Simulation summary

AgNbO₃/NaNbO₃ interface, pseudomorphic on BiGa₀.₅Sc₀.₅O₃(001)
functional: a dielectric-dependent hybrid + spin-orbit coupling
remark: this method failed a lab check: barrier for electrons
CBM of NaNbO₃ relative to AgNbO₃: 0.292 eV

1L-PdS₂/1L-WSSe
functional: r2SCAN+rVV10
interlayer binding energy: 16.7 meV/Å^2
interface spacing: 3.33 angstrom
potential step due to the interface dipole: 0.0253 eV

tetragonal Si₃Ge(112) [diamond structure (110)] on tetragonal CuGaSe₂(110)
functional: r2SCAN+rVV10 with HSE06 band edges
VBM of Si₃Ge relative to CuGaSe₂: 0.486 eV
CBM of Si₃Ge relative to CuGaSe₂: -0.0528 eV

tetragonal BiOI(001) on cubic SrTiO₃(100), coincidence cell 2
functional: r2SCAN+rVV10 with HSE06 band edges
VBM of BiOI relative to SrTiO₃: 0.229 eV
CBM of BiOI relative to SrTiO₃: -1.10 eV

perovskite YScO₃(100)/orthorhombic YFeO₃(100) stack
functional: r2SCAN+rVV10
work of separation: 3.15 J m-2
smallest cross-interface atomic separation: 2.03 angstrom
interface dipole potential step ΔV: -0.310 eV

Pm-3m KMgF3(100) on P63/mmc WS2(0001)
functional: r2SCAN+rVV10
work of separation: 0.355 J m-2
smallest cross-interface atomic separation: 2.87 angstrom
interface dipole potential step ΔV: 0.0568 eV

1L-PtSeS/1L-MoS₂
functional: r2SCAN+rVV10 with HSE06 band edges
CBM of PtSeS relative to MoS₂: -0.411 eV

ferroelectric orthorhombic ZrO₂(100)/spinel ZnAl₂S₄(100) stack
functional: r2SCAN+rVV10
work of separation: 1.20 J m-2
smallest cross-interface atomic separation: 1.74 angstrom
interface dipole potential step ΔV: -1.24 eV

orthorhombic perovskite NaMgF₃(001)/cubic GaN(110) stack
functional: r2SCAN+rVV10
work of separation: 1.63 J m-2
smallest cross-interface atomic separation: 1.89 angstrom
interface dipole potential step ΔV: -1.21 eV

cubic BaZrO₃(110) on tetragonal AlInP₂(100) [zincblende (110)], coincidence cell 2
functional: r2SCAN+rVV10 with HSE06 band edges
VBM of BaZrO₃ relative to AlInP₂: -2.89 eV
CBM of BaZrO₃ relative to AlInP₂: -0.395 eV

trigonal HfS₂(0001)/hexagonal YCuO₂(112̄0) stack
functional: r2SCAN+rVV10
work of separation: 0.595 J m-2
smallest cross-interface atomic separation: 2.56 angstrom
interface dipole potential step ΔV: 1.11 eV

1L-GaS/1L-CdI₂
functional: r2SCAN+rVV10 with HSE06 band edges
CBM of GaS relative to CdI₂: 0.0248 eV

hexagonal Mg(0001)/hexagonal GaN(112̄0) stack, coincidence cell 4
functional: r2SCAN+rVV10
smallest cross-interface atomic separation: 2.02 angstrom
interface dipole potential step ΔV: -0.875 eV

tetragonal InGaP₂(001) [zincblende (100)] on hexagonal ZnS(101̄0) [4H polytype]
functional: r2SCAN+rVV10 with HSE06 band edges
VBM of InGaP₂ relative to ZnS: 0.994 eV
CBM of InGaP₂ relative to ZnS: -0.667 eV

I4/mcm Ba3SiO5(001) on Fm-3m SrO(100)
functional: r2SCAN+rVV10 with HSE06 band edges
VBM of Ba₃SiO₅ relative to SrO: 1.32 eV
CBM of Ba₃SiO₅ relative to SrO: 1.49 eV

stannite Ag₂ZnSnS₄(001)/tetragonal LaCuOSe(102) stack
functional: r2SCAN+rVV10
work of separation: 0.755 J m-2
smallest cross-interface atomic separation: 2.53 angstrom
interface dipole potential step ΔV: 0.634 eV

MoSi2-type OsAl₂(101)/hexagonal MoTe₂(0001) stack
functional: r2SCAN+rVV10
work of separation: 0.604 J m-2
smallest cross-interface atomic separation: 2.60 angstrom
interface dipole potential step ΔV: -0.0667 eV

bcc W(110)/cubic BeS(110) stack
functional: r2SCAN+rVV10
smallest cross-interface atomic separation: 2.41 angstrom
interface dipole potential step ΔV: 0.465 eV

cubic RbI(110)/orthorhombic TlI(001) stack
functional: r2SCAN+rVV10
work of separation: 0.240 J m-2
smallest cross-interface atomic separation: 3.45 angstrom
interface dipole potential step ΔV: -0.708 eV

rhombohedral MgNi₄Ga₃ (space group R3̄m)
functional: PBEsol
calculated bandgap energy: 0.00 eV

Fm-3m Pt(111) on Im-3m Cr(111)
functional: r2SCAN+rVV10
work of separation: 4.89 J m-2
smallest cross-interface atomic separation: 2.46 angstrom
V_CPD: 2.09 eV

bcc Nb(100) on a cubic SrO(100) substrate
functional: r2SCAN+rVV10 with HSE06 band edges
remark: this method failed a lab check: a barrier's change between two metals on one substrate
n-type Schottky barrier height: 0.568 eV
p-type Schottky barrier height: 4.21 eV

Au(001) bonded to Zr-terminated orthorhombic perovskite-structured CaZrO₃(010)
functional: r2SCAN+rVV10 with HSE06 band edges
n-type Schottky barrier height: 2.85 eV

orthorhombic CaCl₂(010)/hexagonal MoTe₂(0001) stack, coincidence cell 2
functional: r2SCAN+rVV10
work of separation: 0.159 J m-2
smallest cross-interface atomic separation: 3.52 angstrom
interface dipole potential step ΔV: 0.471 eV

η′-Cu₆Sn₅(100)/cubic SrTl(110) stack
functional: r2SCAN+rVV10
work of separation: 1.46 J m-2
smallest cross-interface atomic separation: 2.71 angstrom
V_CPD: 1.36 eV

cubic NaBr(100)/cubic ZnGa₂O₄(100) stack
functional: r2SCAN+rVV10
smallest cross-interface atomic separation: 2.18 angstrom

cubic Ir(111)/hexagonal InN(0001)A stack
functional: r2SCAN+rVV10
remark: this method failed a lab check: work of separation
work of separation: 3.35 J m-2

amorphous SiO₂/HfO₂ with a mixed-oxide dipole layer (75% Sr, 25% U)
functional: r2SCAN
remark: a learned potential made the glass
V_th shift: -0.722 V
increase in total thickness (Δd): 2.86 angstrom
relative energy per cation (crystalline oxide = 0): -0.920 eV

P41212 Ti5Si4(001) on Pnma Na2S5(001)
functional: r2SCAN+rVV10
smallest cross-interface atomic separation: 2.14 angstrom
interface dipole potential step ΔV: -0.176 eV

fcc Al(110) on a cubic SiGe(110) substrate
functional: r2SCAN+rVV10 with HSE06 band edges
remark: this method failed a lab check: a barrier's change between two metals on one substrate
n-type Schottky barrier height: 0.846 eV
p-type Schottky barrier height: 0.162 eV

MoTeS on PtSe2
functional: r2SCAN+rVV10
interlayer binding energy: 16.4 meV/Å^2
interface spacing: 3.34 angstrom
potential step due to the interface dipole: 0.0686 eV

Ni(100)/GaS monolayer junction
functional: r2SCAN+rVV10
unrelaxed W_sep: 1.25 J m-2
interfacial separation d_int: 1.98 angstrom
WF of the contact: 5.03 eV
vacuum level change (sheet-covered minus bare surface): -0.633 eV